DFT results

Formula; Space group; Method; First-stage gravimetric Al uptake capacity [%]
La5P4Br; I4/m; r²SCAN+rVV10; 1.0
Nb5S4; I4/m; DFT (r2SCAN); 4.6
BrLa₅Si₃; P6₃/mcm, #193; r²SCAN+rVV10; 1.6
B₂CTa₃; Cmmm, #65; DFT (r2SCAN); 20.3